compound & symmetry & system & theory & result \\
\hline
FeRh3Al2 & P4/mmm & - & DFT-HSE06 & density of states within about 0.2 eV of the Fermi level 0.253 states/eV per atom; spin polarisation near the Fermi level -35.28 %; shear modulus (Hill average) 97.73 GPa; Young's modulus (Hill average) 254.7 GPa; elastic constant C11 301.1 GPa; elastic constant C12 174.4 GPa \\
LaSi2 & No. 141 & in the YSi2 lattice & PBEsol+SOC & density of states within about 0.2 eV of the Fermi level 0.425 states/eV per atom \\
CuGaSrZn2 & No. 44 & - & DFT-r2SCAN & density of states within about 0.2 eV of the Fermi level 0.472 states/eV per atom; Drude plasma energy (mean over directions) 5.766 eV; resistivity times mean free path, ρλ (mean over directions) 11.58 10⁻¹⁶ Ω m² \\
AlGa2Pt2 & No. 164 & - & GAM & density of states within about 0.2 eV of the Fermi level 0.196 states/eV per atom \\